Formula  Symmetry  System  Theory  Result
intermetallic Sc3MgIr2  P4/mmm  193Ir Mössbauer effect  DFT (r2SCAN)  electric quadrupole splitting at the iridium nucleus 1.22 mm/s; EFG V_zz (Ir) 7.94 ×10²¹ V/m²; EFG asymmetry parameter η at the Ir site 0.00
intermetallic Mg3AuSn  Pmma  197Au Mössbauer effect  DFT (r2SCAN)  electric quadrupole splitting at the gold nucleus 0.44 mm/s; EFG V_zz (Au) 4.01 ×10²¹ V/m²; EFG asymmetry parameter η at the Au site 0.43
Pd3Au3In  R-3m  197Au Mössbauer spectrum  DFT (r2SCAN)  electric quadrupole splitting at the gold nucleus 1.86 mm/s; EFG V_zz (Au) 17.4 ×10²¹ V/m²; EFG asymmetry parameter η at the Au site 0.13
intermetallic Ce5AgSn3  P63/mcm  119Sn Mössbauer effect  DFT (r2SCAN)  electric quadrupole splitting at the tin nucleus 0.29 mm/s; EFG V_zz (Sn) -3.47 ×10²¹ V/m²; EFG asymmetry parameter η at the Sn site 0.19
Ni14IrGe  Amm2  193Ir Mössbauer spectrum  DFT (r2SCAN)  electric quadrupole splitting at the iridium nucleus -1.19 mm/s; EFG V_zz (Ir) -7.72 ×10²¹ V/m²; EFG asymmetry parameter η at the Ir site 0.03
strontium iron gold phosphide (SrFeAuP)  P4/nmm  197Au Mössbauer effect  DFT (r2SCAN)  electric quadrupole splitting at the gold nucleus 4.53 mm/s; EFG V_zz (Au) 42.7 ×10²¹ V/m²; EFG asymmetry parameter η at the Au site 0.07
strontium gold aluminum silicide (Sr2AuAl4Si3)  P-4m2  197Au Mössbauer effect  DFT (r2SCAN)  electric quadrupole splitting at the gold nucleus -2.52 mm/s; EFG V_zz (Au) -23.8 ×10²¹ V/m²; EFG asymmetry parameter η at the Au site 0.00
intermetallic Sr2AuSn  P4/mmm  197Au Mössbauer effect  DFT (r2SCAN)  electric quadrupole splitting at the gold nucleus 0.28 mm/s; EFG V_zz (Au) 2.68 ×10²¹ V/m²; EFG asymmetry parameter η at the Au site 0.00